Calculated properties

[HSE06@PBE] beta-Ga2Se3 [Cc], (010) surface, 5.8 Å film: CBM depth below vacuum = 3.8 eV